crystal; space group; theory; result
Sr2Cu2ZnO2Se2; I4/mmm; HSE06+SOC; S (undoped, τ ∝ 1/DOS, 900 K) -1038 uV/K
Cu2MgSnSe4; I-42m; HSE06+SOC; "S (undoped, τ ∝ 1/DOS, 600 K) -756 uV/K; S (undoped, τ ∝ 1/DOS, 900 K) -496 uV/K"